O$_9$P$_2$VZn$_2$ (space group I4cm) by r²SCAN+U => highest phonon frequency ω$_{max}$ 1291 cm^-1, maximum longitudinal phonon frequency at the Gamma point 1286 cm^-1, average phonon frequency ⟨ω⟩ 466 cm^-1, Θ$_D$ from the first moment of the phonon DOS 894 K, widest phononic band gap 247 cm^-1, vibrational energy at 0 K 86.6 meV atom⁻¹
zinc-blende ZnS (space group F$\bar{4}$3m) by r²SCAN => highest phonon frequency ω$_{max}$ 342 cm^-1, maximum longitudinal phonon frequency at the Gamma point 342 cm^-1, average phonon frequency ⟨ω⟩ 214 cm^-1, Θ$_D$ from the first moment of the phonon DOS 411 K, widest phononic band gap 61 cm^-1, vibrational energy at 0 K 39.9 meV atom⁻¹ [experiment: zone-centre LO phonon = 350 cm⁻¹ (zincblende, 298 K, Raman scattering), Debye temperature = 341 K (sphalerite, 0 K)]
MnVO4 (space group Imma) by r²SCAN+U => highest phonon frequency ω$_{max}$ 906 cm^-1, maximum longitudinal phonon frequency at the Gamma point 904 cm^-1, average phonon frequency ⟨ω⟩ 408 cm^-1, Θ$_D$ from the first moment of the phonon DOS 784 K, widest phononic band gap 0 cm^-1, vibrational energy at 0 K 76.0 meV atom⁻¹
BiO$_6$RhSb (space group P$\bar{3}$1c) by r²SCAN (remark: has imaginary modes; may be too low, without LO-TO splitting) => highest phonon frequency ω$_{max}$ 644 cm^-1